DFT results

crystal; system; theory; remark; vertical transition level relative to the a-Al₂O₃ valence band maximum, q = 0 → +1 [eV]; Franck-Condon shift in the final state of the 0 → +1 charge transition [eV]; configuration coordinate displacement ΔQ for the +1/0 transition [amu^½ Å]
near-interfacial H_i defect in an a-Al₂O₃/a-SiO₂ stack; depth of 1.5 Å in amorphous Al₂O₃ from interface 1, 1 O neighbor(s) in charge state +1, 2 Al neighbor(s) in charge state -1; hybrid DFT (HSE06); "one site in one model; a metastable level; the H stays a proton, with its electrons on the stack's own atoms; its depth differs with its charge; this method missed its lab check; includes rebonding"; 3.26; 2.11; 4.4